ZnBe4Te5 (P3m1), temperature: 300 by Boltzmann equation in r2SCAN -> directionally averaged lattice contribution to the thermal conductivity at 300 K (DFT, r2SCAN) 25.6 W/(m·K), 300 K lattice thermal conductivity (LTC) in the lowest-κ direction from r2SCAN Boltzmann transport calculations 13.96 W/(m·K), κph anisotropy ratio (max/min, 300 K, r2SCAN-BTE) 2.25, average phonon broadening relative to mode frequency at 300 K from the BTE with the r2SCAN functional 0.45 %, off-diagonal share of the lattice thermal conductivity at 300 K from r2SCAN Boltzmann transport 0.32 %
YPaO4 (I41/amd), temperature: 300 by Boltzmann equation in r2SCAN -> directionally averaged lattice contribution to the thermal conductivity at 300 K (DFT, r2SCAN) 9.3 W/(m·K), 300 K lattice thermal conductivity (LTC) in the lowest-κ direction from r2SCAN Boltzmann transport calculations 9.17 W/(m·K), κph anisotropy ratio (max/min, 300 K, r2SCAN-BTE) 1.05, average phonon broadening relative to mode frequency at 300 K from the BTE with the r2SCAN functional 2.45 %, off-diagonal share of the lattice thermal conductivity at 300 K from r2SCAN Boltzmann transport 9.38 %